Computed values

With DFT (r2SCAN), we obtain for Hf on Si's site near the interface of monoclinic HfO2(001) on amorphous SiO2 (z = 1.6 Å into a-SiO2 (z = 0 at interface 2), bonding neighbors: 4 O) (remark: one site in one model; one charge is only metastable; includes a wider rearrangement of the stack; the same calculation in HSE06 missed its lab check) a transition level above valence band of monoclinic HfO2 (0/-1) of 4.79 eV.